First-principles data

AlAs₂Ga₄N₃ (space group Cm) by r2SCAN meta-GGA -> energy of formation -0.46 eV/atom
Ag₃CoSr₄ (space group R3̄m) by GGA-PBEsol (remark: not the ground state) -> density of states within about 0.2 eV of the Fermi level 1.034 states/eV per atom, spin polarisation near the Fermi level -41.32 %, shear modulus (Hill average) 16.76 GPa, Young's modulus (Hill average) 42.90 GPa, elastic constant C11 55.04 GPa, elastic constant C12 22.54 GPa
LiS₂Sm (space group Fd3̄m) by GGA-PBEsol -> density 4.448 g/cm³, mean distance to the nearest neighbour 2.740 Å, lattice constant a 10.98 Å
Ge₂SeSn₂Te₃ (space group C2/m) by vdW-DF3-opt1 -> calculated band gap 0.15 eV
GaGeIn₂Zn₂ (space group P1), (001)-plane biaxial strain: -1.6% by r2SCAN meta-GGA -> lattice constant a 3.997 Å, lattice constant b 5.191 Å, lattice constant c 6.349 Å, density 7.139 g/cm³, mean distance to the nearest neighbour 2.658 Å, shortest distance from Ga to its first shell of neighbours 2.642 Å
ClF₆K (space group R3̄m), (112̄0)-plane biaxial strain: +0.8% by BLYP+D3 (remark: doubtful) -> hole mass (harmonic mean over directions) 3.958 m_e
BeTe (space group F4̄3m) by LDA+SOC -> mean electron mass 0.35 m_e
C₁₈H₁₆Cl₂N₄Pd (space group P1̄) by DFT-LDA (remark: doubtful) -> mean electron mass 8.98 m_e
cubic O₂Ti (space group Fm3̄m) by vdW-DF-C09 -> energy relative to the Pbcn structure 220.9 meV/atom
Ti2CoAl5 (space group P4/mmm) by PET-OMat-S (machine-learned potential) -> elastic constant C44 89.66 GPa, Poisson's ratio (Hill average) 0.246, longitudinal speed of sound in a polycrystal 7.246 km/s, transverse speed of sound in a polycrystal 4.208 km/s, elastic Debye temperature 565.1 K
Hg₂PbSSe₂ (space group P3m1) by PBEsol+D3(BJ) (remark: doubtful: it includes the strain energy of another functional's geometry) -> energy of formation -0.28 eV/atom
Al₃Ni₃Ru₂Si₂ (space group Amm2), (001) biaxial strain, ε_∥ = +3%, ε_⊥ = 0 by r2SCAN meta-GGA -> calculated band gap 0.00 eV
Hg4ZnSe2Te3 (space group R3m) by Stillinger-Weber (force field) -> shear modulus (Hill average) 16.56 GPa, Young's modulus (Hill average) 44.54 GPa, elastic constant C11 69.62 GPa, elastic constant C12 36.57 GPa, elastic constant C13 35.25 GPa, elastic constant C33 79.02 GPa
AlB₄Mn₂Ta (space group Pmmm) by MACE-MPA-0 (machine-learned potential) -> shear modulus (Hill average) 139.4 GPa, Young's modulus (Hill average) 345.5 GPa, Poisson's ratio (Hill average) 0.239, longitudinal speed of sound in a polycrystal 7.088 km/s, transverse speed of sound in a polycrystal 4.149 km/s, elastic Debye temperature 652.4 K
Ca₂O₆RuY (space group C2/m), in the Ca₂ScRuO₆ lattice by PBEsol+DMFT -> largest lasting moment of a d shell in the paramagnet 2.356 μB, largest instantaneous moment of a d shell 2.664 μB
NiSiV (space group Pnma), (010)-plane biaxial strain: -3% by PET-OMat-S (machine-learned potential) -> volume 11.9 Å³/atom
LaFe2Zn2C (space group P4/mmm) by GGA-PBEsol -> volume 13.8 Å³/atom
CrF₄Sr (space group I4/mcm), FM ordering by LAK -> largest spin moment on one atom 3.705 μB
Ag₂CdPd₄ (space group Immm) by GGA-PBEsol -> density of states within about 0.2 eV of the Fermi level 0.615 states/eV per atom
MnSi₂V₅ (space group P4̄m2), uniaxially strained by +1.5% along [001], zero transverse strain by AM05 -> density of states within about 0.2 eV of the Fermi level 0.723 states/eV per atom
C2N2 (space group Pbca), +1% biaxial strain in the (001) plane by PET-OMat-S+D3(BJ) (machine-learned potential) -> energy relative to the unstrained cell 0.188 meV/atom, mean in-plane stress, positive in tension 0.161 GPa
AlMg₂Si₂ (space group Immm), uniaxial [010] strain of -0.8% by HSE06 hybrid DFT -> calculated band gap 0.00 eV
In7AlP8 (space group Amm2) by r2SCAN+D3(BJ) -> hole mass (harmonic mean over directions) 0.211 m_e
LaCoInGaBi (space group P1) by r2SCAN meta-GGA -> energy of formation -0.35 eV/atom